First-principles data

formula & system & functional & remark & result \\
\hline
one Co adatom on 0.25 ML N/Cu(111) & - & RPBE & not checked against measurements; the adatom is metastable, as it's lower once it enters or rearranges the surface; it may sink or react before it hops; functionals disagree on its spin; the added element's arrangement is assumed & adatom migration barrier for hopping in the most favourable direction 0.847 eV \\
α-cristobalite SiO2(101) with 4.9 OCH3 per 100 Å² & etch step (*O)3Si(OCH3) + HF(g) + HF(g) → (*O)2SiF(OCH3) + *OH + HF(g) (HF breaking the Si-O back bond, with a second HF as the proton's relay), simulation cell of 1.63 nm² & HSE06-D3(BJ)//r2SCAN+rVV10 & - & calculated band gap of the thin slab before the reaction step, including surface states 6.95 eV; highest occupied level of the slab relative to the vacuum level before reaction -7.59 eV; energy of the lowest unoccupied state of the initial slab, referenced to vacuum -0.64 eV; calculated electronic gap of the thin slab model at the TS geometry, counting surface states 7.01 eV; calculated electronic gap of the thin product slab (surface states included, no gas-phase products present) 6.85 eV; highest occupied energy level of the slab relative to vacuum after the reaction step and removal of any gaseous product -7.49 eV \\
gaseous TaF5(NMe3) & name: pentafluoro(trimethylamine)tantalum & G0W0@ωB97X-D3(BJ)//ωB97X-D3(BJ) & not checked against measurements & binding energy of occupied level 1 counted down from the HOMO, degenerate levels counted once 11.8 eV; binding energy of occupied level 2 counted down from the HOMO, degenerate levels counted once 13.9 eV; binding energy of occupied level 3 counted down from the HOMO, degenerate levels counted once 13.9 eV; binding energy of occupied level 4 counted down from the HOMO, degenerate levels counted once 14.0 eV; binding energy of occupied level 5 counted down from the HOMO, degenerate levels counted once 14.2 eV; binding energy of occupied level 6 counted down from the HOMO, degenerate levels counted once 14.5 eV \\
hydroxylated anatase TiO2(001), with 4.7 terminal OH per nm² & surface Ti atom (bonded to 5 O, and to Cl of the adsorbate; 1.6 Å below the adsorbate-free surface's top heavy atom; one of 2 alike) beside intact adsorbed SiCl4, coverage 0.78 per nm² & r2SCAN ΔSCF on r2SCAN+rVV10 geometries & its lab check passed, but had no case like this; the real surface's full reconstruction is left out; its calibration, in a metal, may not carry over; less sure for a transition metal in a compound & Ti 2p3/2 core ionization energy (relative to the vacuum level of the surface with no adsorbate, calibrated using one experimental peak) 463.44 eV \\
V_O defect in the interface region of a-Al2O3 on a-SiO2 & 5.2 Å into the amorphous Al2O3 from interface 1, total charge +2, reaction: H in the O vacancy + H on a nearby anion → the vacancy + H2 & r²SCAN & one path at one site in one model; an end point may not be fully relaxed; may include a change elsewhere in the stack; only H's modes are counted, with one too many at the saddle; not checked against measurements & ZPE correction to the forward barrier (H) -0.054 eV; zero-point energy correction to the forward activation energy, with deuterium -0.038 eV; ZPE(transition state) − ZPE(final state) for hydrogen 0.009 eV; ΔZPE of the reverse barrier with deuterium 0.006 eV; zero-point energy of the products minus that of the reactants, with hydrogen -0.063 eV; zero-point vibrational energy (ZPVE) correction to the energy of reaction, deuterium case -0.044 eV \\
the reaction Ta((CH3)3CN)(N(CH3)2)2(NH)* + H* → Ta((CH3)3CN)(N(CH3)2)(NH)* + HN(CH3)2* on N-terminated ε-TaN(10-11) & - & rev-vdW-DF2 & this method missed its lab check & activation barrier from reactants adsorbed at infinite separation 1.98 eV \\
Pt(MeCp)Me3 adsorbed on Ru(0001), with a quarter layer of O in hcp hollows (2×2) & coverage 0.99 per nm², intact & vdW-DF2 & partly dissociated, with a bond stretched by over 18% & d_min(Pt_ads-Ru_surf) 2.74 Å \\
clean Si(100) (p(2×2), buckled dimers) & one impact of a neutral 25 eV C atom, impacting along the normal, in-plane distances 1.79 Å from the uppermost Si and 0.84 Å from an Si 1.4 Å below the top, at 0 K & r²SCAN & not checked against measurements; not converged with the k-mesh; one trajectory, not a mean; too near zero to tell its sign & ΔE_final of the relaxed C-holding slab and everything that left it, at rest, relative to the untouched slab plus free C -0.16 eV \\
adsorbate-free rutile-type SnO2(110) & ordered monolayer of the alcohol C18H38O (R-OH → RO* + H*, R = octadecyl, H* on a surface anion) & r2SCAN+rVV10 on rev-vdW-DF2 geometries & not checked against measurements; sensitive to the slab's thickness; a small difference, which magnifies errors; at one density or more, protons moved, so the layer isn't quite the equation's product & ΔE per added molecule (3.11 → 4.66 molecules/nm², ΔE < 0 favorable) -2.4 eV \\
the gas-phase reaction Hf(CH3O)3Cp + cyclo[NHSiH2NHSiH2] → Hf(NHSiH2NHSiH2OCH3)(CH3O)2Cp & second reactant: a molecular model of a silazane ring of two Si; surface modeled: silicon nitride & ωB97X-D3(BJ) & the new group bends back onto the metal, which a surface may not allow & internuclear distance R(Hf-O) of the ruptured bond in the reaction product 4.96 Å; Mayer bond index for the cleaved Hf-O bond in the product 0.00; product Hf-N bond length (bond formed by the reaction) 2.11 Å; MBO(Hf–N) for the new bond in the product 0.90; product Si-O bond length (bond formed by the reaction) 1.66 Å; MBO(Si–O) for the new bond in the product 1.11 \\
Ge(111) surface with each topmost Ge atom bonded to one H atom & etch step (*Ge)GeF3 → *GeF + GeF2(g) (GeF2 leaving; once the site has reacted with 2 HF), simulation cell of 1.25 nm² & HSE06-D3(BJ)//r2SCAN+rVV10 & its k-points omit Γ, so the gap may be too wide & calculated band gap of the thin slab before the reaction step, including surface states 1.85 eV; highest occupied level of the slab relative to the vacuum level before reaction -5.63 eV; energy of the lowest unoccupied state of the initial slab, referenced to vacuum -3.78 eV; calculated electronic gap of the thin slab model at the TS geometry, counting surface states 0.78 eV \\
amorphous phase of GeSe2 & reaction Se-Se + H2 → Se-H + H-Se of one molecule with one Se-Se bond, at one 2.41 Å bond picked for a low transition state, with the attacked Se bonded to 1 Ge and 1 Se, and the leaving Se to 1 Se and 1 Ge at an angle of 96° to the bond & r2SCAN on r2SCAN+rVV10 geometries & not checked against measurements; a learned potential made the glass & ΔE(free molecule + empty glass → pre-reaction complex) 0.22 eV \\
hydroxylated α-Al2O3(0001) slab carrying 15.3 bridging OH groups per square nanometer of surface & C atom (in C6H14AlO2; bonded to 3 H and C; one of 4 alike) of the adsorbed product of the step O-H* + Al(OiPr)3 → O-Al(OiPr)2* + iPrOH, coverage = 0.73/nm2 & PBEsol ΔSCF on r2SCAN+rVV10 geometries & its lab check passed, but had no case like this; the product may have lower forms & C 1s core ionization energy (relative to the vacuum level of the surface with no adsorbate, calibrated using one experimental peak) 288.82 eV \\
wurtzite GaN & iron–lithium complex (Fe_{Ga}–Li_{Ga}), -2 charge state, S = 5/2, symmetry close to Cs & DD-PBE0 on HSE06 geometries & - & total net spin on iron atoms 4.04 electrons; total net spin on gallium atoms 0.12 electrons; total net spin on lithium atoms 0.01 electrons; total net spin on nitrogen atoms 0.83 electrons \\
second transition state in the aqueous oxidation of the Si-H bond of SiH(GeH3)2-H (a cluster model of SiGe) by H2O2 with F⁻ & 3 further explicit waters, etchant at 1 mol/L, its parts already together, multistep oxidation; at this point: H-O forms, Si-H breaks, O-O breaks and H transfer & B3LYP-D4/C-PCM & - & length of the Si–H bond to the leaving group 1.561 Å; modulus of the imaginary frequency ωi 689 cm^-1 \\
amorphous phase of TiSi2O6 & one CO2 molecule, most favorable site in one cell, center to nearest glass atom 3.05 Å before insertion, shortest contact after insertion 3.04 Å for O–O, no thermal motion & r2SCAN+rVV10 & a learned potential made the glass; for the intact gas, which may also react with the glass & rigid-host harmonic ω_max of the guest 2410 cm^-1; 2nd highest harmonic vibrational wavenumber of the guest in the rigid glass 1350 cm^-1; 3rd highest guest harmonic frequency in the frozen-host approximation 640 cm^-1; 4th highest harmonic frequency from the guest-only partial Hessian 630 cm^-1; 5th highest harmonic frequency from the guest-only partial Hessian 110 cm^-1; 6th highest harmonic frequency from the guest-only partial Hessian 80 cm^-1 \\